CdZnTe2 (I-42d), (110) surface, 6.7 Å film by PBEsol -> average nearest-neighbor distance 2.624 Å, film thickness (nucleus to nucleus) 4.987 Å, shortest interatomic distance 2.563 Å
BaSrTiNbO6 (F-43m, no. 216) by PBEsol -> density of states N(E) averaged over approximately EF ± 0.4 eV 0.205 states/eV per atom, mixing energy relative to Sr2TiNbO6 and Ba2TiNbO6 in the I4/m structure 6.581 meV per atom
Hf4SnGeSi2O16 (P-4m2, no. 115) by HSE06@PBE -> computed band gap Eg 5.34 eV
Ta3Nb2C5 (Immm), (010) surface, 6.7 Å film by PBEsol -> density of states N(E) averaged over approximately EF ± 0.2 eV 0.325 states/eV per atom
ordered Hf0.75Zr0.25Se2 (P2/m, no. 10) by PBE+D3(BJ) -> mean interlayer d-spacing 6.067 Å
PtPdSi (100) (I-4m2, no. 119), d_slab = 8.1 Å by vdW-DF-cx -> density of states N(E) averaged over approximately EF ± 0.2 eV 0.423 states/eV per atom
In4NP3 (11-20) (R3m, no. 160), d_slab = 10.2 Å by PBE0 -> computed Eg^dir 1.793 eV
AgInSn (Amm2, no. 38) by PET-OMAD-S (machine-learned potential) -> formation energy from the elements -0.01 eV atom⁻¹
ordered Sn0.5Si0.5C (110) (I-42d, no. 122), d_slab = 10.1 Å by PBE -> E_vac − E_VBM 5.12 eV
ordered Hf0.75Zr0.25O2 (P-4m2, no. 115), tantalum incorporated on the hafnium sublattice (Ta(Hf)) (site 2 of 2), 1 out of 12 by r²SCAN -> computed largest energy gap near the Fermi level 4.133 eV, computed HOMO-LUMO gap 0.326 eV
InAlS3 (R3c, no. 161), neutral hydrogen in an interstitial position (H(i)), relative to the pure elements, supercell of 30 atoms by PBEsol (remark: doubtful: it includes the strain energy of another functional's geometry) -> ΔEf 1.28 eV
RuCoNi2Si8 (R-3m, no. 166) by r²SCAN -> density of states N(E) averaged over approximately EF ± 0.4 eV 0.241 states/eV per atom